P21/c NdPO4(001) on P63/mmc SrIn2P2(0001) / r²SCAN+rVV10 / work of separation W_sep 0.77 J/m2 / shortest distance across the interface 2.23 Å / interface dipole (ID) -0.23 eV